First-principles data

When the reaction Hacac → acac* + H* (by O-H scission, opening one of the surface's Si-O bonds; Hacac = acetylacetone (enol)) on amorphous SiO<sub>2</sub> with 4.1×10¹⁴ OH/cm² (cell footprint 1.45 nm², gas pressure set to 10 Pa) is calculated with transition-state theory on HSE06-D3(BJ)//r2SCAN+rVV10 (remark: r2SCAN+rVV10 missed its lab check on sticking probabilities; one patch of a glass that a learned potential made; the slab has a lower form; with estimated vibrations), the Arrhenius activation energy of the reaction from the adsorbed state (250 °C) is 1.35 eV, the log10 of the rate constant of the reaction from the adsorbed state in s⁻¹ (250 °C) is -1.0, the log10 of the reverse rate constant in s⁻¹ (250 °C) is 1.6 and the log10 of the forward rate per site in s⁻¹, ignoring the reverse reaction (250 °C) is -4.2.